Computed values

Au-197 Moessbauer spectrometry of orthorhombic AgAu2Zn (Cmmm, orthorhombic) was studied in r2SCAN, where its Au quadrupole splitting equals 0.98 mm/s, its Vzz(Au) equals 8.02 ×10²¹ V/m² and its gold electric field gradient (EFG) asymmetry parameter equals 0.97.
Within r2SCAN, Au-197 Moessbauer spectrometry of tetragonal PdAuSb (I4mm, tetragonal) is found to have an Au quadrupole splitting of -1.39 mm/s, a Vzz(Au) of -13.1 ×10²¹ V/m² and a gold electric field gradient (EFG) asymmetry parameter of 0.00.
Within r2SCAN, the 193Ir Mössbauer spectrum of Sr2RhIrO6 (C2/m) is found to have an Ir quadrupole splitting of 0.47 mm/s, a Vzz(Ir) of 2.63 ×10²¹ V/m² and an iridium electric field gradient (EFG) asymmetry parameter of 0.99.
Within r2SCAN, Au-197 Moessbauer spectrometry of orthorhombic La5Ni2Au2 (Cmce, orthorhombic) is found to have an Au quadrupole splitting of -1.60 mm/s, a Vzz(Au) of -13.7 ×10²¹ V/m² and a gold electric field gradient (EFG) asymmetry parameter of 0.80.
The 193Ir Mössbauer spectrum of TiCoIrGe (I-4m2) was studied in r2SCAN, where its Ir quadrupole splitting equals -0.01 mm/s, its Vzz(Ir) equals -0.087 ×10²¹ V/m² and its iridium electric field gradient (EFG) asymmetry parameter equals 0.00.
Au-197 Moessbauer spectrometry of trigonal Ca3Au2Zn2P4 (P-3m1, trigonal) was studied in r2SCAN, where its Au quadrupole splitting equals 6.07 mm/s, its Vzz(Au) equals 57.3 ×10²¹ V/m² and its gold electric field gradient (EFG) asymmetry parameter equals 0.00.
Within r2SCAN, Ir-193 Moessbauer spectrometry of tetragonal Zr3Fe2Ir (P4/mmm, tetragonal) is found to have an Ir quadrupole splitting of -1.81 mm/s, a Vzz(Ir) of -11.7 ×10²¹ V/m² and an iridium electric field gradient (EFG) asymmetry parameter of 0.00.
Au-197 Moessbauer spectrometry of monoclinic Ca3PdAu (P2_1/c, monoclinic) was studied in r2SCAN, where its Au quadrupole splitting equals -1.18 mm/s, its Vzz(Au) equals -11.0 ×10²¹ V/m² and its gold electric field gradient (EFG) asymmetry parameter equals 0.30.